- Mn2CuTlCl6 (C2/c): r2SCAN+U+rVV10 Mn spin moment magnitude (with SOC) 4.31 μ_B
- Ag2TlF6 (P21/c): DFT-r2SCAN μ_0M 0.079 T, degree of spin polarisation at the Fermi energy -100 %